Relaxed structures from a DFT study of interstitial H near the interface of HfO2/SiO2 on Si(110)

They can include metastable forms and reference structures, such as a clean host or a free molecule. Learned potentials proposed many of the starting structures, and made any amorphous part.

A periodic cell (H9Hf68O260Si244, charge +1), relaxed in HSE06:
581
Lattice="10.8885 11.549 0 -10.8885 11.549 0 -0.6497 0.8591 35.8661" pbc="T T T"
Si 2.391 5.855 0.175
Si -8.344 9.858 0.244
Si 2.543 9.862 0.246
Si 2.396 17.402 0.177
Si -2.872 5.999 0.29
Si 1.17 7.911 0.323
Si -4.18 7.974 0.266
Si 6.709 7.973 0.264
Si -2.993 10.038 0.34
Si 7.896 10.038 0.337
Si -2.871 17.548 0.289
Si 1.174 19.457 0.321
Si -4.127 15.511 0.361
Si 6.763 15.511 0.363
Si 1.105 3.942 0.543
Si -4.393 11.931 0.527
Si 6.496 11.931 0.528
Si -2.784 13.597 0.524
Si 8.105 13.597 0.525
Si -8.306 13.686 0.47
Si 2.585 13.685 0.471
Si 1.107 15.49 0.545
Si -9.654 11.77 0.562
Si 1.232 11.773 0.563
Si 3.919 5.961 2.079
Si 3.923 17.51 2.084
Si -5.585 7.903 2.186
Si 5.295 7.904 2.178
Si -7.001 9.794 2.22
Si 3.882 9.798 2.223
Si -1.555 5.983 2.281
Si -0.17 7.919 2.287
Si -1.562 9.855 2.268
Si -5.543 15.618 2.277
Si 5.348 15.616 2.279
Si -1.548 17.53 2.275
Si -0.167 19.467 2.283
Si -1.56 21.401 2.264
Si -1.449 2.098 2.425
Si -0.2 4.059 2.447
Si -5.714 11.752 2.404
Si 5.174 11.755 2.403
Si -1.449 13.645 2.423
Si -6.96 13.725 2.379
Si 3.927 13.727 2.381
Si -0.122 0.171 2.453
Si -0.122 11.718 2.454
Si -0.195 15.604 2.451
Si 2.589 5.995 4.109
Si 2.589 17.531 4.112
Si -2.884 5.996 4.211
Si -4.273 7.893 4.161
Si 1.184 7.896 4.209
Si 6.603 7.885 4.151
Si -8.323 9.782 4.191
Si -2.896 9.807 4.208
Si 2.565 9.796 4.197
Si 7.971 9.799 4.188
Si -4.25 11.733 4.237
Si 6.634 11.735 4.241
Si -4.215 15.628 4.212
Si 6.655 15.622 4.229
Si -2.877 17.552 4.204
Si 1.185 19.433 4.207
Si 1.204 4.1 4.301
Si -9.633 11.725 4.301
Si 1.244 11.734 4.307
Si -8.361 13.714 4.262
Si -2.905 13.667 4.258
Si 2.538 13.706 4.268
Si 7.979 13.67 4.255
Si 1.204 15.636 4.308
Si -1.535 5.991 6.14
Si 3.912 5.991 6.084
Si -5.608 7.885 6.096
Si -0.151 7.895 6.148
Si 5.277 7.899 6.092
Si -6.952 9.81 6.11
Si -1.533 9.81 6.14
Si 3.93 9.818 6.124
Si 10.65 11.715 6.091
Si 5.274 11.75 6.144
Si -6.9 13.705 6.095
Si -5.574 15.646 6.122
Si 5.281 15.61 6.133
Si -1.535 17.527 6.137
Si 3.909 17.525 6.091
Si -0.155 19.43 6.142
Si -1.572 21.319 6.124
Si -1.539 2.137 6.184
Si -0.169 4.069 6.206
Si -5.599 11.739 6.152
Si -0.17 11.74 6.16
Si -1.524 13.675 6.175
Si 3.929 13.686 6.155
Si -0.168 15.611 6.218
Si -2.905 5.982 8.042
Si -4.282 7.89 8.028
Si 6.598 7.884 8.028
Si -9.902 11.401 8.022
Si 1.22 11.75 8.028
Si -2.899 17.538 8.043
Si 1.182 4.142 8.141
Si 2.591 6.02 8.064
Si 1.22 7.935 8.06
Si -8.273 9.737 8.064
Si -2.912 9.805 8.061
Si 2.584 9.84 8.064
Si 7.957 9.804 8.061
Si -4.247 11.754 8.064
Si 6.619 11.75 8.065
H -9.057 12.746 8.088
Si -2.884 13.682 8.105
Si 2.572 13.678 8.073
Si 7.982 13.679 8.104
Si -8.089 14.008 8.078
Si -4.244 15.605 8.062
Si 1.201 15.587 8.14
Si 6.627 15.605 8.06
Si 2.579 17.487 8.064
Si 1.211 19.405 8.06
Si -1.48 6.002 9.902
Si -5.642 7.882 9.95
Si -0.194 11.728 9.867
Si 10.624 11.699 9.931
Si -1.479 17.538 9.908
Si -1.502 2.133 10.006
Si 3.912 5.946 10.038
Si -0.141 7.921 9.968
Si 5.242 7.896 9.953
Si -6.979 9.825 10.046
Si -1.541 9.818 9.973
Si 3.902 9.833 10.033
Si -5.614 11.748 9.969
Si 5.26 11.756 9.979
Si -1.487 13.67 10.017
Si 3.886 13.689 10.023
Si -5.551 15.615 10.02
Si 5.301 15.578 10.004
Si 3.908 17.48 10.032
Si -0.143 19.456 9.974
Si -1.582 21.324 9.992
Si -0.166 4.076 10.084
Si -6.941 13.713 10.084
Si -0.164 15.616 10.073
Si -2.805 6 11.792
Si -4.189 7.88 11.776
Si 6.686 7.871 11.785
Si -9.76 11.723 11.755
Si 1.115 11.733 11.752
Si 2.362 13.717 11.849
Si -4.018 15.583 11.82
Si 6.85 15.575 11.797
Si -2.796 17.558 11.803
Si 1.235 7.871 11.876
Si -2.859 9.825 11.934
Si -4.225 11.769 11.853
Si 6.661 11.771 11.851
Si -8.536 13.724 11.85
Si 1.238 19.408 11.88
Si 2.539 5.947 11.989
Si -8.373 9.833 11.974
Si 2.512 9.846 11.968
Si 8.006 9.814 11.956
Si -2.785 13.606 11.979
Si 8.099 13.609 11.977
Si 2.541 17.484 11.987
Si 1.023 4.079 12.134
Si 1.023 15.616 12.128
Si -5.524 15.656 13.524
Si 5.369 15.65 13.522
Si -5.744 11.983 13.601
Si 5.146 11.986 13.602
Si -7.056 13.892 13.591
Si 3.832 13.895 13.592
Si -5.506 8.005 13.675
Si 5.371 8.008 13.683
Si -6.791 9.919 13.746
Si 4.09 9.925 13.741
Si -0.14 11.715 13.698
Si -0.14 23.263 13.698
Si -1.617 5.996 13.796
Si 4.063 6.008 13.803
Si -0.087 7.782 13.782
Si -1.404 9.69 13.837
Si -1.61 17.545 13.806
Si 4.07 17.555 13.796
Si -0.082 19.329 13.788
Si -1.404 21.234 13.84
Si -1.675 1.899 14.107
Si -0.46 3.993 14.149
Si -1.676 13.446 14.112
Si -0.455 15.538 14.147
O -9.664 11.872 14.66
O 1.223 11.871 14.663
H -5.019 12.246 14.845
H 5.867 12.236 14.85
H -2.611 6.204 14.885
O -4.533 8.337 14.95
H -2.606 17.756 14.892
O 6.354 8.341 14.951
O -7.605 14.333 15.11
O 3.29 14.337 15.115
O 0.822 7.791 15.18
O -5.268 15.503 15.187
O 5.63 15.506 15.186
O 0.831 19.344 15.183
O 3.498 5.47 15.283
O -2.146 9.333 15.269
O 3.51 17.026 15.281
O -2.143 20.88 15.273
O -7.035 9.694 15.365
O 3.851 9.705 15.363
O -2.65 13.025 15.395
O 8.242 13.024 15.39
O 0.231 4.229 15.649
O 0.234 15.776 15.649
Si -6.789 15.578 15.84
Si 4.109 15.583 15.84
Si -3.621 9.233 15.932
Si 7.268 9.233 15.934
O -4.043 10.795 16.096
O 6.85 10.796 16.099
Si -9.638 11.534 16.23
Si 1.245 11.531 16.232
O 0.427 10.144 16.349
O 0.431 21.697 16.349
Si 0.913 8.616 16.558
Si -3.272 12.132 16.627
Si 7.62 12.134 16.626
Si 0.916 20.169 16.562
Si -7.451 9.904 16.892
Si 3.434 9.904 16.89
O -8.192 11.346 16.907
O 2.688 11.343 16.915
O -10.382 12.689 17.01
O 0.498 12.684 17.013
Si -0.147 4.496 17.19
O 2.407 8.672 17.172
Si -0.145 16.044 17.189
O 2.408 20.226 17.18
O -1.505 5.373 17.345
O -3.71 8.499 17.347
O 7.179 8.496 17.347
O -1.502 16.923 17.345
O -6.849 15.461 17.423
O 4.048 15.468 17.424
O -4.351 12.965 17.524
O 6.541 12.969 17.521
O -2.099 11.645 17.631
O 8.794 11.65 17.629
O -0.062 8.033 17.674
O -0.063 19.587 17.674
O -0.475 3.156 18.02
O 1.038 5.256 17.984
O -0.475 14.706 18.021
O 1.041 16.805 17.983
O -6.374 9.919 18.095
O 4.512 9.916 18.092
Si 0.478 1.925 18.397
Si 0.477 13.474 18.397
O -3.843 5.893 18.635
O -3.841 17.441 18.635
Si -2.256 5.755 18.702
Si -2.254 17.303 18.703
O -8.957 13.862 19.003
O 1.932 13.86 19.001
O -1.909 7.33 19.15
Si -4.369 13.355 19.107
Si 6.52 13.357 19.105
Hf -4.036 7.941 19.182
Si -0.412 8.004 19.229
O -1.907 18.878 19.151
Hf -4.035 19.489 19.183
Si -0.412 19.554 19.23
O -3.584 14.722 19.336
O 7.305 14.723 19.335
Hf -7.236 15.266 19.347
Hf 3.653 15.266 19.344
Hf -1.767 11.134 19.492
Hf 9.122 11.136 19.491
O -0.106 1.012 19.634
Si 1.239 5.541 19.589
O -0.108 12.562 19.636
Si 1.24 17.091 19.588
O -6.114 7.915 19.665
O 4.776 7.914 19.666
Si -6.661 9.49 19.655
Si 4.227 9.488 19.653
O -5.876 13.608 19.747
O 5.013 13.609 19.744
O 2.823 5.566 19.814
O 2.825 17.116 19.814
O -3.168 9.627 19.877
O 7.722 9.628 19.875
O 0.585 6.985 19.975
O -0.512 9.442 19.962
O -3.619 12.168 19.965
O 7.269 12.168 19.962
O 0.586 18.535 19.973
O -0.512 20.992 19.962
O -1.901 4.99 20.082
O -8.149 9.81 20.133
O 2.74 9.808 20.133
O -1.899 16.537 20.082
O 0.563 4.373 20.468
O 0.566 15.923 20.467
O -5.873 16.339 20.5
O 5.014 16.338 20.5
Hf -3.899 4.556 20.722
O -5.644 10.134 20.725
O 5.245 10.135 20.722
Hf -3.897 16.105 20.722
O -4.189 6.728 21.008
O -4.187 18.276 21.008
Hf -9.276 13.008 21.068
Hf 1.613 13.008 21.067
O -7.888 14.497 21.124
O 3.001 14.496 21.122
Hf 4.493 6.651 21.423
Hf 4.49 18.199 21.421
O -1.851 11.29 21.527
O 9.037 11.293 21.526
Hf -3.969 10.769 21.602
Hf 6.918 10.77 21.599
O -7.714 12.033 21.798
O 3.175 12.032 21.797
Hf -0.797 4.667 21.922
Hf -0.795 16.209 21.922
O 3.094 7.973 22.025
O -10.166 11.202 21.984
O 0.723 11.201 21.984
Hf -6.297 13.654 21.979
Hf 4.591 13.654 21.977
O 3.092 19.521 22.023
O -1.344 7.453 22.098
Hf -8.402 10 22.145
Hf 2.487 9.999 22.145
O -4.499 14.615 22.059
O 6.389 14.615 22.058
O -1.343 19.008 22.098
Hf -0.894 9.437 22.232
Hf -0.894 20.99 22.233
O -2.816 5.035 22.515
O -2.813 16.584 22.514
O -3.095 9.214 22.593
O -5.23 12.01 22.626
O 5.659 12.009 22.625
O -3.097 20.765 22.591
O -1.443 2.89 22.702
O -1.444 14.433 22.701
O 1.012 2.16 22.816
O 3.4 5.583 22.789
Hf -3.154 7.127 22.81
O 1.012 13.709 22.814
O 3.398 17.131 22.788
Hf -3.15 18.677 22.809
O 0.95 8.784 22.941
O 0.949 20.335 22.943
O 0.519 5.555 22.982
O 0.516 17.104 22.981
O -5.282 7.397 23.1
O 5.609 7.397 23.101
Hf -0.751 12.432 23.236
Hf 10.137 12.435 23.238
Hf 1.78 18.528 23.449
Hf 1.782 6.979 23.45
O -7.132 14.445 23.715
O 3.756 14.445 23.714
O -7.105 10.019 23.762
O 3.785 10.019 23.762
Hf -3.315 14.452 23.752
Hf 7.573 14.456 23.752
O -1.094 10.496 23.891
O -2.659 12.526 23.877
O 8.23 12.531 23.877
O -1.096 22.049 23.892
O -4.911 16.231 24.452
O 5.977 16.232 24.452
Hf -6.875 16.392 24.529
Hf 4.012 16.392 24.527
Hf -6.01 8.489 24.621
Hf 4.88 8.49 24.621
O -4.609 10.122 24.629
O 6.28 10.123 24.631
Hf -5.924 11.675 24.575
Hf 4.965 11.676 24.575
Hf -8.979 13.85 24.732
Hf 1.91 13.849 24.731
O -2.556 18.264 24.75
O -2.557 6.715 24.75
O 3.335 7.109 24.831
O -4.837 13.416 24.805
O 6.051 13.418 24.805
O 3.333 18.657 24.83
O -10.692 12.708 25.006
O 0.197 12.706 25.005
O 2.09 4.28 25.264
O -7.761 12.33 25.252
O 3.129 12.33 25.252
O 2.09 15.829 25.264
O 0.69 6.803 25.358
Hf -2.614 10.533 25.409
Hf 8.274 10.533 25.411
O 0.69 18.351 25.358
O -2.942 3.518 25.649
O -2.941 15.065 25.648
Hf -3.744 5.443 26.014
O -5.027 7.084 25.999
O -1.208 9.193 25.988
Hf -3.743 16.991 26.013
O -5.026 18.632 25.999
O -1.208 20.742 25.988
Hf -1.091 7.32 26.115
Hf -1.091 18.87 26.115
O -1.988 12.018 26.467
O 8.9 12.019 26.468
O -6.387 9.226 26.592
O 4.503 9.225 26.592
O -5.647 11.802 26.634
O 5.241 11.802 26.634
O 3.896 5.412 26.653
Hf -4.446 13.892 26.747
Hf 6.442 13.892 26.747
O 3.895 16.961 26.652
Hf 1.756 5.678 26.802
Hf 1.755 17.227 26.801
O -9.287 13.604 26.881
O 1.602 13.604 26.88
Hf -10.985 12.075 27.047
Hf -0.096 12.074 27.046
O -3.531 9.863 27.082
O 7.359 9.863 27.084
O -6.478 14.111 27.21
O 4.41 14.111 27.21
O -2.305 6.132 27.326
O -2.305 17.68 27.325
O -9.155 10.837 27.371
O 1.734 10.837 27.371
Hf -7.641 12.352 27.407
Hf 3.248 12.352 27.407
O -4.656 15.82 27.411
O 6.232 15.821 27.412
Hf -6.434 7.336 27.459
Hf 4.456 7.336 27.46
O 0.146 4.68 27.572
O 2.443 7.542 27.605
O 0.145 16.229 27.572
O 2.442 19.091 27.605
Hf -5.182 10.208 27.913
Hf 5.706 10.208 27.913
O -0.128 7.421 27.981
O -0.129 18.97 27.981
Hf 1.119 9.042 28.269
Hf 1.118 20.591 28.269
Hf -6.489 15.738 28.425
Hf 4.399 15.737 28.425
O -0.421 1.764 28.479
O 2.46 4.559 28.472
O -0.491 10.46 28.486
O -4.053 13.16 28.509
O 6.835 13.161 28.509
O -0.421 13.312 28.478
O 2.459 16.108 28.471
O -0.492 22.01 28.486
Hf 1.039 3.053 28.695
Hf 1.038 14.601 28.694
O -5.556 8.507 28.936
O 5.333 8.507 28.937
Hf -1.119 5.68 28.979
O -6.606 11.437 29.012
O 4.282 11.437 29.012
Hf -1.119 17.228 28.979
O -5.985 17.615 29.031
O 4.902 17.615 29.031
O -8.257 13.386 29.263
O 2.631 13.386 29.262
O -2.632 4.628 29.733
O -2.827 11.294 29.692
O 8.061 11.295 29.693
O -2.633 16.177 29.733
Si -1.358 10.653 29.851
Si -1.358 22.202 29.851
Si -3.572 12.703 29.968
Si 7.316 12.704 29.968
O 0.193 4.342 30.135
O 1.749 8.963 30.073
O 0.192 15.889 30.135
O 1.748 20.512 30.074
O -6.209 14.846 30.324
O 4.679 14.846 30.325
O -1.632 9.188 30.373
O -1.632 20.736 30.371
O -1.161 6.748 30.647
Hf -5.53 7.232 30.633
Hf 5.36 7.231 30.634
Hf -6.785 12.69 30.582
Hf 4.102 12.69 30.583
O -2.556 13.748 30.634
O 8.332 13.748 30.635
O -1.16 18.296 30.646
O -0.446 11.5 30.875
O -4.861 12.458 30.9
O 6.027 12.459 30.9
O -0.446 23.048 30.876
O -3.667 7.583 31.023
O -3.666 19.132 31.024
Si -2.717 3.748 31.073
Si -2.717 15.297 31.073
Si -2.104 7.912 31.21
Si -2.103 19.462 31.21
O -6.898 8.397 31.389
O 3.991 8.396 31.389
Si 2.399 8.494 31.494
Si 2.398 20.043 31.494
O 0.431 2.325 31.657
Si 0.05 3.905 31.705
O 0.431 13.873 31.66
Si 0.05 15.453 31.706
Si -5.694 15.602 31.716
Si 5.194 15.603 31.717
O -6.048 17.149 31.706
O 4.84 17.15 31.707
O 1.791 7.053 31.916
O -4.099 15.454 31.884
O 6.79 15.456 31.884
O 1.791 18.603 31.917
O -1.499 4.088 32.111
O -7.593 11.788 32.129
O 3.294 11.788 32.129
Si -11.1 12.455 32.136
Si -0.213 12.454 32.137
O -1.5 15.637 32.112
O 1.099 4.67 32.665
O 1.995 9.523 32.659
O 1.099 16.219 32.664
O 1.994 21.073 32.659
O -1.912 8.316 32.767
O -6.459 14.671 32.828
O 4.43 14.671 32.829
O -1.908 19.867 32.766
O -1.601 12.658 32.938
O 9.29 12.661 32.938
Si -8.604 11.035 33.136
Si 2.284 11.034 33.136
O -10.021 11.798 33.126
O 0.865 11.795 33.126
Si 1.288 6.204 33.179
Si 1.289 17.752 33.18
O -0.173 6.628 33.69
O -0.173 18.176 33.691
Si -1.313 7.676 34.094
Si -1.312 19.224 34.093
O 2.273 6.413 34.474
Si -1.929 12.701 34.508
Si 8.959 12.699 34.507
Si -6.531 14.621 34.451
Si 4.358 14.62 34.452
O 2.275 17.961 34.475
O -8.138 10.935 34.701
O 2.749 10.934 34.702
O -2.465 6.881 34.902
H -5.734 8.8 34.944
H 5.161 8.802 34.938
O -2.719 11.336 34.905
O 8.166 11.335 34.899
O -2.747 14.04 34.932
O 8.146 14.041 34.934
O -8.072 14.628 34.941
O 2.818 14.626 34.94
O -2.467 18.43 34.898
O -0.643 8.832 35.011
O -5.855 13.253 35.013
O 5.038 13.253 35.012
O -5.772 15.966 34.966
O 5.118 15.965 34.968
O -0.642 20.378 35.012
O -0.522 1.243 35.254
H -0.497 4.619 35.28
O -0.52 12.801 35.25
H -0.493 16.172 35.28
